Calculated properties

PdNi (P-6m2), spins alternating (10-10) planes by PBE (remark: doubtful) → electronic DOS in a window of about ±0.4 eV centered on the Fermi energy 1.958 states/eV per atom
Fe2GeSi (P-6m2), +2% biaxial strain in the (0001) plane by PBE → electronic DOS in a window of about ±0.4 eV centered on the Fermi energy 0.840 states/eV per atom, spin polarization near the Fermi level -58.20 %, maximum local spin moment 1.166 μB
GaB5N3P3 (P3m1), at 4.5 GPa by r²SCAN+rVV10 → electronic DOS in a window of about ±0.4 eV centered on the Fermi energy 0.093 states/eV per atom
Ta3Al3C5 (P63/mmc) by LAK → electronic DOS in a window of about ±0.4 eV centered on the Fermi energy 0.233 states/eV per atom
MnZnTiO4 (Imma), +1.5% uniaxial strain along [001], other dimensions held by LDA → electronic DOS in a window of about ±0.4 eV centered on the Fermi energy 0.302 states/eV per atom, spin polarization near the Fermi level 44.49 %, maximum local spin moment 4.477 μB
PtSn2 (P31m), on the lattice of PtBi2 by PBE → electronic DOS in a window of about ±0.4 eV centered on the Fermi energy 0.577 states/eV per atom
Ti3AlC2 (P63/mmc), -3% biaxial strain in the (0001) plane by PBE (remark: doubtful: the average over energy may be far from the value at the Fermi level itself, and can even change the other way) → electronic DOS in a window of about ±0.4 eV centered on the Fermi energy 0.352 states/eV per atom
Hf2TaCN2 (Pm), on the lattice of Hf2ZrCN2 by PBE → electronic DOS in a window of about ±0.4 eV centered on the Fermi energy 0.290 states/eV per atom
Al3S4 (Fd-3m) by vdW-DF-C09 → electronic DOS in a window of about ±0.4 eV centered on the Fermi energy 0.234 states/eV per atom
Cu15Al4 (P4/mmm), +4.5% biaxial strain in the (001) plane by LDA → electronic DOS in a window of about ±0.4 eV centered on the Fermi energy 0.302 states/eV per atom, average in-plane stress (tensile positive) 2.124 GPa
AgCu11Al4 (P-4m2), at 3 GPa by PBE → electronic DOS in a window of about ±0.4 eV centered on the Fermi energy 0.296 states/eV per atom
Fe2PtNi9 (P4/mmm) by TPSS → electronic DOS in a window of about ±0.4 eV centered on the Fermi energy 0.961 states/eV per atom, spin polarization near the Fermi level -53.98 %, maximum local spin moment 2.987 μB
Mo2C (Pbcn) by WC → electronic DOS in a window of about ±0.4 eV centered on the Fermi energy 0.559 states/eV per atom
HfZr2N3 (Cm) by r2SCAN → electronic DOS in a window of about ±0.4 eV centered on the Fermi energy 0.245 states/eV per atom
MoReSn2S8 (P3m1), -3% biaxial strain in the (0001) plane, other dimensions held by PBE+D3(BJ) → electronic DOS in a window of about ±0.4 eV centered on the Fermi energy 0.284 states/eV per atom, energy relative to the unstrained structure 28.41 meV/atom, average in-plane stress (tensile positive) -8.074 GPa
Cu4In7Sb (R3m) by PBE → electronic DOS in a window of about ±0.4 eV centered on the Fermi energy 0.355 states/eV per atom
VNbO4 (Pc) by PBE → electronic DOS in a window of about ±0.4 eV centered on the Fermi energy 0.383 states/eV per atom, spin polarization near the Fermi level 75.58 %, maximum local spin moment 1.593 μB
TiTaCN (Cm) by PBEsol → electronic DOS in a window of about ±0.4 eV centered on the Fermi energy 0.331 states/eV per atom
Ti3VO8 (Immm), -1% uniaxial strain along [010] by PBE (remark: doubtful) → electronic DOS in a window of about ±0.4 eV centered on the Fermi energy 0.278 states/eV per atom, spin polarization near the Fermi level 90.14 %
spinel LiV2O4, -4.5% uniaxial strain along [001] by PBEsol → electronic DOS in a window of about ±0.4 eV centered on the Fermi energy 0.648 states/eV per atom, spin polarization near the Fermi level 61.41 %, maximum local spin moment 0.908 μB, energy relative to the unstrained structure 8.694 meV/atom, uniaxial stress σ (positive in tension) -5.920 GPa
orthorhombic MoGe2, +3% biaxial strain in the (001) plane, other dimensions held by PBEsol → electronic DOS in a window of about ±0.4 eV centered on the Fermi energy 0.160 states/eV per atom, energy relative to the unstrained structure 32.35 meV/atom, average in-plane stress (tensile positive) 10.53 GPa
WMo2N3 (Cm) by PBEsol → electronic DOS in a window of about ±0.4 eV centered on the Fermi energy 0.452 states/eV per atom, total energy minus that of the C2/m configuration in which 33% of pairs are unlike -0.335 meV/atom
PdCo2 (P-6m2) by PBE → electronic DOS in a window of about ±0.4 eV centered on the Fermi energy 1.014 states/eV per atom, spin polarization near the Fermi level -66.23 %, maximum local spin moment 1.898 μB
TiMo3Fe8 (P3m1), -1.5% uniaxial strain along [0001] by PBE → electronic DOS in a window of about ±0.4 eV centered on the Fermi energy 1.366 states/eV per atom
La2NiIn5Ga5 (I-4m2), -0.8% biaxial strain in the (001) plane by PBE → electronic DOS in a window of about ±0.4 eV centered on the Fermi energy 0.392 states/eV per atom, energy relative to the unstrained structure 1.130 meV/atom, average in-plane stress (tensile positive) -0.831 GPa
SnPt3SSe7 (P3m1) by rev-vdW-DF2 → electronic DOS in a window of about ±0.4 eV centered on the Fermi energy 0.222 states/eV per atom
Si3C (P3m1), +1.6% biaxial strain in the (0001) plane by GFN1-xTB (tight binding) → electronic DOS in a window of about ±0.4 eV centered on the Fermi energy 0.167 states/eV per atom, energy relative to the unstrained structure 5.817 meV/atom, average in-plane stress (tensile positive) 3.483 GPa
ordered Hf0.5Ti0.5NbO4 (C222) by vdW-DF-cx (remark: doubtful) → electronic DOS in a window of about ±0.4 eV centered on the Fermi energy 0.486 states/eV per atom, spin polarization near the Fermi level 40.91 %
Cd3S2Se (P2/m) by PBE+rVV10L → electronic DOS in a window of about ±0.4 eV centered on the Fermi energy 0.094 states/eV per atom
ordered Hf0.5Zr0.5NbS4 (C2/m) by r2SCAN → electronic DOS in a window of about ±0.4 eV centered on the Fermi energy 0.372 states/eV per atom
Ti6CN5 (P-3m1), on the lattice of Hf6CN5 by PBE → electronic DOS in a window of about ±0.4 eV centered on the Fermi energy 0.529 states/eV per atom
HfMoV2O8 (P2) by AM05 → electronic DOS in a window of about ±0.4 eV centered on the Fermi energy 0.597 states/eV per atom, spin polarization near the Fermi level 76.21 %, maximum local spin moment 1.046 μB